Compound, Space group, System, experiment, Method, Remark, Result
tetragonal Hf₂AlKO₆, P4/mmm, -, -, SevenNet-0 (machine-learned potential), -, lowest zone-center optical phonon frequency (negative if imaginary) -332.4 cm-1
NaTl-type CdLi, -, -, -, PET-OMAD-S (machine-learned potential), -, lowest zone-center optical phonon frequency (negative if imaginary) 119.8 cm-1
rhombohedral Zn₅Hg₂S₆Te, R3m, -, -, SevenNet-l3i5 (machine-learned potential), -, lowest zone-center optical phonon frequency (negative if imaginary) 19.47 cm-1
α-cristobalite silica, -, at 1.5 gigapascals, -, GGA-PBEsol, -, lowest zone-center optical phonon frequency (negative if imaginary) 71.75 cm-1
rhombohedral MoIrLi₂O₆, R-3, -, -, PET-OMat-S (machine-learned potential), -, lowest zone-center optical phonon frequency (negative if imaginary) 66.42 cm-1
tetragonal BiCaEu, I4/mmm, -, -, SevenNet-0 (machine-learned potential), -, lowest zone-center optical phonon frequency (negative if imaginary) 38.41 cm-1
WS3, Pm-3m, "+4.5% biaxial strain in the (001) plane, other dimensions held", -, GGA-PBEsol, doubtful, lowest zone-center optical phonon frequency (negative if imaginary) -131.9 cm-1
monoclinic CuCoZr₂, Pm, -, -, GGA-PBEsol, -, lowest zone-center optical phonon frequency (negative if imaginary) 119.2 cm-1
rhombohedral strontium orthovanadate, R-3m, under uniaxial strain of +2.4% in the [0001] direction, -, r²SCAN, -, lowest zone-center optical phonon frequency (negative if imaginary) -63.51 cm-1; average high-frequency dielectric constant 3.581; long-wavelength refractive index n_∞ averaged over polarisation directions 1.892; Δn (n_e − n_o) 0.011
ZrO2, P42/nmc, -, "electronic permittivity 4.9 (tetragonal, orientation average)", GGA-PBE, -, lowest zone-center optical phonon frequency (negative if imaginary) 73.17 cm-1; average high-frequency dielectric constant 5.486
monoclinic NaHTeO₄, P2₁/c, -, -, MACE-MPA-0 (machine-learned potential), -, lowest zone-center optical phonon frequency (negative if imaginary) 39.28 cm-1
MoTe2, -, "sheet, +2.4% biaxial strain in its plane", -, LDA, -, lowest zone-center optical phonon frequency (negative if imaginary) 118.3 cm-1
SnGeSi2O8, Imm2, -, -, rigid-ion Morse (force field), -, lowest zone-center optical phonon frequency (negative if imaginary) -207.8 cm-1
SnP3, R-3m, -, -, GGA-PBE, -, lowest zone-center optical phonon frequency (negative if imaginary) 71.14 cm-1
orthorhombic InB₂N₃, Cmc2₁, "(100)-plane biaxial strain: +1.5%, cell clamped out of plane", -, PET-OMAD-S (machine-learned potential), -, lowest zone-center optical phonon frequency (negative if imaginary) -76.47 cm-1
rhombohedral TaNbLi₂O₆, R-3, -, -, GGA-PBE, -, lowest zone-center optical phonon frequency (negative if imaginary) -113.4 cm-1
AsSbSTe₂, -, 2D form, -, LDA, -, lowest zone-center optical phonon frequency (negative if imaginary) 56.61 cm-1
2H delafossite copper indium oxide, -, "(0001)-plane biaxial strain: -3%, cell clamped out of plane", -, GGA-PBEsol, -, lowest zone-center optical phonon frequency (negative if imaginary) 26.17 cm-1
tetragonal ZrCoP₂, P4/nmm, "uniaxial [001] strain of +3%, laterally clamped", -, MACE-MPA-0 (machine-learned potential), -, lowest zone-center optical phonon frequency (negative if imaginary) 40.27 cm-1
trigonal MoAl₂O₆, P-31m, -, -, PET-OMat-S (machine-learned potential), -, lowest zone-center optical phonon frequency (negative if imaginary) 254.0 cm-1
cubic perovskite PTO, -, -, -, GGA-PBE, -, lowest zone-center optical phonon frequency (negative if imaginary) -181.3 cm-1
cubic AlNiWRu, F-43m, -, -, GGA-PBEsol, -, lowest zone-center optical phonon frequency (negative if imaginary) 155.2 cm-1
orthorhombic lead metasilicate, Cmcm, -, -, PBE+D3(BJ), -, lowest zone-center optical phonon frequency (negative if imaginary) 47.95 cm-1
CuP2, P21/c, -, -, GGA-PBEsol, -, lowest zone-center optical phonon frequency (negative if imaginary) 92.29 cm-1